Calculated properties

Task: estimate the r²SCAN+rVV10 with HSE06 band edges result for R-3m BaTiF6(11-20) on Fm-3m YN(100).
Answer: VBO (BaTiF₆ relative to YN) -5.89 eV and CBO (BaTiF₆ relative to YN) -0.31 eV

Task: estimate the r²SCAN+rVV10 result for P63/mmc Ti2AlC(0001) on Pm-3m VIr3(111).
Answer: work per unit area to separate the interface into two free surfaces 5.70 J m⁻², shortest interatomic distance across the interface 2.50 Å and work function of Ti₂AlC minus that of VIr₃ -0.69 eV

Task: estimate the r²SCAN+rVV10 result for rhombohedral SrCN₂(011̄2) on a cubic ScF₃(110) substrate.
Answer: work per unit area to separate the interface into two free surfaces 1.18 J m⁻², shortest interatomic distance across the interface 2.17 Å and dipole potential step across the interface -3.48 eV

Q: What does HSE06 + spin-orbit coupling give for the interface of In₀.₂₅Al₀.₃₁₂₅Ga₀.₄₃₇₅N with Ga₀.₅Al₀.₅N, strained to GaN (0001) (remark: this method failed a lab check: barrier for holes)?
A: The VBO (In0.25Al0.3125Ga0.4375N relative to Ga0.5Al0.5N) is 0.318 eV.

Task: estimate the r²SCAN+rVV10 with dielectric-dependent hybrid r²SCAN band edges result for the tetragonal ZnSiAs₂(100)/tetragonal InGaP₂(001) [zincblende (100)] heterojunction, fit 4 (remark: not checked against measurements).
Answer: VBO (ZnSiAs₂ relative to InGaP₂) 0.27 eV and CBO (ZnSiAs₂ relative to InGaP₂) 0.14 eV

Task: estimate the r²SCAN+rVV10 result for single-layer MoSi₂N₄ contacted by NiTe₂.
Answer: unrelaxed work of adhesion 0.286 J m⁻², interlayer spacing at the contact 3.559 Å, contact work function 4.669 eV and vacuum level change (sheet-covered minus bare surface) -0.219 eV

Q: What does r²SCAN+rVV10 give for orthorhombic Pd₂B(101) on a tetragonal SnO(001) substrate (remark: this method failed a lab check: work of separation)?
A: The work per unit area to separate the interface into two free surfaces is 1.44 J m⁻².

Task: estimate the r²SCAN+rVV10 result for monoclinic YNbO₄(010) on a cubic C(110) substrate.
Answer: shortest interatomic distance across the interface 1.45 Å